Calculated properties

Task: estimate the ωB97M-V//ωB97X-D3(BJ) result for the protolysis reaction Co(CH2CHCH2)(CO)3(g) + (CH3)2NNH2(g) → Co(CH3N(CH3)NH)(CO)3(g) + CH3CHCH2(g) (remark: this method missed its lab check on activation energies).
Answer: activation enthalpy at 298 K relative to the separated reactants on the singlet surface 96.8 kJ/mol

Task: estimate the PBE0-D3(BJ)//ωB97X-D3(BJ) result for the gas-phase protolysis RhCp(CO)2 + HBr → RhBr(CO)2 + CpH (remark: the same calculation in ωB97M-V missed its lab check on activation energies; a lower saddle may exist).
Answer: activation enthalpy at 298 K relative to the separated reactants on the singlet surface 80.9 kJ/mol

Q: What does r2SCAN-D4//ωB97X-D3(BJ) give for the vapor-phase oxidative addition (OA) step PtCl2(CO) + Cl2 → PtCl4(CO) (remark: the same calculation in ωB97M-V missed its lab check on activation energies; spin-contaminated)?
A: The activation enthalpy at 298 K relative to the separated reactants on the singlet surface is 0.2 kJ/mol.

Task: estimate the ωB97M-V//ωB97X-D3(BJ) result for the gas-phase protolysis Rh(CH2CHCH2)3 + CH3C(O)OH → Rh(CH2CHCH2)2(CH3C(O)O) + CH3CHCH2 (remark: this method missed its lab check on activation energies; part of the path wasn't followed, so the barrier may be higher).
Answer: activation enthalpy at 298 K relative to the separated reactants on the singlet surface 50.9 kJ/mol